DFT results

1. CaPb2SnTe4 in P2/m, Ga_Sn, 1 of 4 replaced: HSE06 hybrid DFT theoretical largest energy gap near the Fermi level 0.677 eV, theoretical energy separation between the highest filled and lowest empty states 0.000 eV